Calculated properties

We ran DFT-PBE on an O substitutional on N (O_N) (site 2 of 3) in rhombohedral LaY₄N₅ [R3̄m, rhombohedral] (substituted fraction x = 1/15) and found that its length of lattice vector a is 3.511 Å, its lattice parameter c is 43.34 Å, its avg. dopant–NN distance (6 neighbors) is 2.513 Å and its relative change in volume per atom is -0.474 %. We ran PET-OMat-S (machine-learned potential) on Cd2TeSe [Pmc21] and found that its mixing enthalpy with respect to P63mc CdTe and P63mc CdSe is 8.197 meV/atom. When a neutral Cu-on-Ga antisite defect (Cu_Ga) in trigonal Cu₂AlGaO₄ [P3̄m1, trigonal] (cell size N_atoms = 32) is calculated with DFT-PBE, the net μ_spin per cell is 1.976 μ_B and the highest spin magnetic moment among all atomic sites is 0.764 μ_B. When a (100)-oriented tetragonal La₂NiS₄ surface [I4/mmm, tetragonal] (9.4 Å thick) is calculated with DFT-PBE, the magnetization M is 0.16 μ_B/atom. We ran optB86b-vdW on a neutral H interstitial (Hᵢ) in cubic Li₃Ag [Fm3̄m, cubic] (32-atom cell, Ag-rich growth conditions) (remark: doubtful: it includes the strain energy of another functional's geometry) and found that its formation energy E_f is -0.24 eV. We ran DFT-r2SCAN on a (101̄1)-oriented hexagonal TiCo₆Ge₆ surface [P6/mmm, hexagonal] (7.6 Å thick) (remark: doubtful: it includes the strain energy of another functional's geometry) and found that its surface energy γ is 1.68 J m⁻². In experiments on Al2O3 (phase not stated), the mean surface energy is 0.905 J/m² (face). We ran PET-OMAD-S (machine-learned potential) on a (112̄0)-oriented rhombohedral Al₂O₃ surface [R3m, rhombohedral] (7.5 Å thick) and found that its surface energy γ is 1.69 J m⁻². We ran DFT-PBEsol on a (010)-oriented monoclinic InGa₄P₃As₂ surface [Cm, monoclinic] (7.9 Å thick) and found that its ⟨dNN⟩ is 2.375 Å, its distance between the top and bottom atomic planes of the slab is 6.812 Å and its shortest nearest-neighbor distance is 2.321 Å.